First-principles data

crystal, space group, system, measured, functional, remark, result
Mg5Co6Al, "Immm, No. 71", -, -, AM05, -, "near-Fermi-level density of states (DOS, window half-width ≈ 0.4 eV) 1.019 states/eV per atom; spin polarization near the Fermi level -58.86 %"
Ba3SrTi4O10, "I4/mmm, No. 139", -, -, DFT (PBEsol), -, "near-Fermi-level density of states (DOS, window half-width ≈ 0.4 eV) 0.368 states/eV per atom; spin polarization near the Fermi level 2.58 %; GH 76.82 GPa; VRH-averaged elastic modulus E 193.4 GPa; elastic constant C11 305.6 GPa; elastic constant C12 102.2 GPa"
Ta3NbW2C3, "P3m1, No. 156", "P3m1-type order, 25% pairs of dissimilar atoms", -, r2SCAN meta-GGA, -, "near-Fermi-level density of states (DOS, window half-width ≈ 0.4 eV) 0.332 states/eV per atom; total energy with respect to the P3m1 configuration with 0% unlike-atom pairs -15.30 meV atom⁻¹"
TaVIr2, P4/mmm, P4/mmm order with 0% unlike pairs, -, DFT-LDA, -, "near-Fermi-level density of states (DOS, window half-width ≈ 0.4 eV) 0.882 states/eV per atom"
PtPdV6Si4, "Pm, No. 6", -, -, DFT (PBEsol), -, "near-Fermi-level density of states (DOS, window half-width ≈ 0.4 eV) 0.746 states/eV per atom"
Au3Ag4Cu2Bi3, P3m1, on the lattice of Au3Ag4Cu2Sn3, -, HSE06 hybrid DFT, -, "near-Fermi-level density of states (DOS, window half-width ≈ 0.4 eV) 0.288 states/eV per atom"
Zr3S2Se2Te2, P3m1, P3m1 order with 21% unlike pairs, -, rev-vdW-DF2, -, "near-Fermi-level density of states (DOS, window half-width ≈ 0.4 eV) 0.482 states/eV per atom"
LuCu6O8, "Fm-3m, No. 225", -, -, PBEsol+SOC, -, "near-Fermi-level density of states (DOS, window half-width ≈ 0.4 eV) 0.453 states/eV per atom"
Ru2NiRhAl2, P4mm, at 5 GPa, -, WC, -, "near-Fermi-level density of states (DOS, window half-width ≈ 0.4 eV) 0.866 states/eV per atom"
BaLuP2O8, "P-3m1, No. 164", at 8 GPa, -, HSE06 hybrid DFT, -, "near-Fermi-level density of states (DOS, window half-width ≈ 0.4 eV) 0.581 states/eV per atom"
Sc3RhCo2, "I4/mmm, No. 139", "I4/mmm-type order, 67% pairs of dissimilar atoms", -, rMS-RPBEl, "doubtful: the cells may be in different spin or electronic states, so their differences needn't come from the stated change", "near-Fermi-level density of states (DOS, window half-width ≈ 0.4 eV) 0.407 states/eV per atom"
Ba3FeSn2O9, "P-3m1, No. 164", uniaxial strain ∥ [11-20]: -0.8%, -, r2SCAN meta-GGA, -, "near-Fermi-level density of states (DOS, window half-width ≈ 0.4 eV) 0.106 states/eV per atom; spin polarization near the Fermi level 84.30 %; maximum site-projected spin moment 3.510 Bohr magnetons; strain-induced change in total energy 0.602 meV atom⁻¹; uniaxial stress (tension positive) -1.600 GPa"
Mo3AsP2, "R32, No. 155", "R32-type order, 42% pairs of dissimilar atoms", -, DFT (PBEsol), -, "near-Fermi-level density of states (DOS, window half-width ≈ 0.4 eV) 0.427 states/eV per atom; total energy with respect to the R32 configuration with 67% unlike-atom pairs -11.62 meV atom⁻¹"
Mo5Ge3, "I4/mcm, No. 140", uniaxial strain ∥ [001]: +1.5%, -, DFT (PBEsol), -, "near-Fermi-level density of states (DOS, window half-width ≈ 0.4 eV) 0.698 states/eV per atom; strain-induced change in total energy 3.098 meV atom⁻¹; uniaxial stress (tension positive) 4.320 GPa"
Ge7Si6C, "R3m, No. 160", -, -, DFT-LDA, -, "near-Fermi-level density of states (DOS, window half-width ≈ 0.4 eV) 0.075 states/eV per atom"
Zr4Co3NiSi4, "I-42m, No. 121", "biaxial ε∥ = +1.5%, (001) plane", -, SCAN+rVV10, -, "near-Fermi-level density of states (DOS, window half-width ≈ 0.4 eV) 0.617 states/eV per atom; spin polarization near the Fermi level -65.72 %; maximum site-projected spin moment 0.966 Bohr magnetons"
TaV2WTe8, "Imm2, No. 44", in the TaNb2WTe8 lattice, -, r²SCAN+rVV10, -, "near-Fermi-level density of states (DOS, window half-width ≈ 0.4 eV) 0.453 states/eV per atom; spin polarization near the Fermi level 27.33 %; maximum site-projected spin moment 1.435 Bohr magnetons"
Fe7Si2O12, "C2/c, No. 15", -, -, rMS-RPBEl, -, "near-Fermi-level density of states (DOS, window half-width ≈ 0.4 eV) 0.302 states/eV per atom; spin polarization near the Fermi level -99.66 %; maximum site-projected spin moment 3.989 Bohr magnetons"
Ni5Cu7, "P3m1, No. 156", "(0001)-plane biaxial strain: +2.4%, cell clamped out of plane", -, DFT (PBEsol), -, "near-Fermi-level density of states (DOS, window half-width ≈ 0.4 eV) 0.980 states/eV per atom; spin polarization near the Fermi level -35.38 %; maximum site-projected spin moment 0.469 Bohr magnetons; strain-induced change in total energy 16.11 meV atom⁻¹; mean biaxial stress (tension positive) 9.471 GPa"
Hf3NbO8, "Cmmm, No. 65", uniaxial strain ∥ [001]: -2%, -, HSE06 hybrid DFT, "doubtful: a missing or small moment may come from starting with too little spin, or none", "near-Fermi-level density of states (DOS, window half-width ≈ 0.4 eV) 0.254 states/eV per atom"
Co10CuPd, "P-6m2, No. 187", -, -, r2SCAN meta-GGA, -, "near-Fermi-level density of states (DOS, window half-width ≈ 0.4 eV) 0.762 states/eV per atom; spin polarization near the Fermi level -65.07 %; maximum site-projected spin moment 1.973 Bohr magnetons"
Ni7Ge3Si, "P-6m2, No. 187", -, -, DFT (PBEsol), -, "near-Fermi-level density of states (DOS, window half-width ≈ 0.4 eV) 0.520 states/eV per atom"
SrBaHfVO6, F-43m, spins ferromagnetic, -, DFT-LDA, -, "near-Fermi-level density of states (DOS, window half-width ≈ 0.4 eV) 0.347 states/eV per atom; spin polarization near the Fermi level 60.35 %; maximum site-projected spin moment 0.726 Bohr magnetons"
BaSr2RuSb2O6, "P3m1, No. 156", "biaxial ε∥ = +1%, (0001) plane", -, DFT (PBEsol), -, "near-Fermi-level density of states (DOS, window half-width ≈ 0.4 eV) 0.380 states/eV per atom; strain-induced change in total energy 1.840 meV atom⁻¹; mean biaxial stress (tension positive) 1.981 GPa"
InCrO2, C2/m, "+1.5% biaxial strain in the (010) plane, other dimensions held", -, DFT (PBEsol), -, "near-Fermi-level density of states (DOS, window half-width ≈ 0.4 eV) 0.404 states/eV per atom; maximum site-projected spin moment 2.649 Bohr magnetons; strain-induced change in total energy 5.234 meV atom⁻¹; mean biaxial stress (tension positive) 4.408 GPa"
Hf8Ru3Au, "P4/mmm, No. 123", -, -, MS0, -, "near-Fermi-level density of states (DOS, window half-width ≈ 0.4 eV) 0.778 states/eV per atom"
IrCu11, "P-62m, No. 189", "(11-20)-plane biaxial strain: +3%, cell clamped out of plane", -, r2SCAN meta-GGA, -, "near-Fermi-level density of states (DOS, window half-width ≈ 0.4 eV) 0.417 states/eV per atom; mean biaxial stress (tension positive) 9.607 GPa"
TiAl3-type VPt3, -, FM, "VPt3 (phase not stated): ordered moment 1 μB (for V, 1.7 K, atomically ordered)", r2SCAN meta-GGA, -, "near-Fermi-level density of states (DOS, window half-width ≈ 0.4 eV) 0.830 states/eV per atom; spin polarization near the Fermi level 35.76 %; maximum site-projected spin moment 1.223 Bohr magnetons"
V2Sn3S3Se7, P3m1, on the lattice of V2Pt3S3Se7, -, r²SCAN+D3(BJ), -, "near-Fermi-level density of states (DOS, window half-width ≈ 0.4 eV) 0.381 states/eV per atom; spin polarization near the Fermi level 72.76 %; maximum site-projected spin moment 1.563 Bohr magnetons"
Y9ZnGa2, Cmmm, -, -, PBEsol+U, -, "near-Fermi-level density of states (DOS, window half-width ≈ 0.4 eV) 1.186 states/eV per atom"
Hf3Zr6Ti3Fe2Se4, "P31m, No. 157", at 3 GPa, -, DFT (PBEsol), -, "near-Fermi-level density of states (DOS, window half-width ≈ 0.4 eV) 0.789 states/eV per atom"
TaTiAl10, R-3, "-1.5% biaxial strain in the (11-20) plane, other dimensions held", -, DFT-LDA, -, "near-Fermi-level density of states (DOS, window half-width ≈ 0.4 eV) 0.448 states/eV per atom"